Q: What does r2SCAN meta-GGA give for Rh2MnMgC (P4/mmm, #123)?
A: The net moment is 0.00 μB/atom.